the reaction CN* → C* + N* on Ru(10-11) by RPBE//rev-vdW-DF2 -> E_a from the adsorbed reactant 1.27 eV
decomposition of surface-bound CH₂CH₂I to surface-bound CH₂CHI and hydrogen adatom on Mo(110) by optB88-vdW//rev-vdW-DF2 (remark: the same calculation in rev-vdW-DF2 missed its lab check; the path may rise further; only an estimate, as no saddle converged; a reactant or product has no intact minimum) -> E_a from the adsorbed reactant 0.13 eV